Compound & Space group & Case & Theory & Average volume per atom [Å^3/atom] \\
\hline
orthorhombic YZr$_2$Ni$_3$Al$_3$ & Imm2, #44 & (001) plane strained biaxially by -2.4% & MACE-MPA-0 (machine-learned potential) & 16.3 \\
hexagonal ordered W$_{0.5}$Mo$_{0.5}$Se$_2$ & P-6m2, #187 & - & optB88-vdW & 21.5 \\